We ran DFT-r2SCAN on PdPtTe<sub>4</sub> (P-3m1, no. 164) and found that its crystal density is 8.84 g/cc, its decomposition energy ΔE<sub>d</sub> (compound minus competing phases) is 4 meV/atom, its atomization energy per atom is 3.52 eV/atom and its DOS(E<sub>F</sub>) is 0.44 per eV per atom.